Computed values

CaPbO2S (P4mm) by MACE-MPA-0 (machine-learned potential) → GH 26.55 GPa, E_Hill 68.46 GPa, elastic tensor component C11 94.64 GPa, elastic tensor component C12 33.81 GPa, elastic tensor component C13 32.61 GPa, elastic tensor component C33 100.2 GPa
CuAu-ordered copper aluminum diselenide, +1.6% uniaxial deformation along [110], cell otherwise fixed by OFR2 → calculated band gap 1.14 eV [experiment: unstrained CuAlSe2 (chalcopyrite, I-42d): band gap = 2.67 eV]